Calculated properties

Q: What does HSE06 give for a (0001) slab of rhombohedral holmium oxyfluoride (t_film = 6.3 Å) (remark: doubtful: it includes the strain energy of another functional's geometry)?
A: The surface energy is 1.02 J/m2.

Task: estimate the LDA result for Ge4TeSe3 (Pm-3m) (remark: doubtful: the cell and its end members may not have kept one structure).
Answer: energy of mixing from GeTe and GeSe in the Fm-3m structure 24.99 meV/atom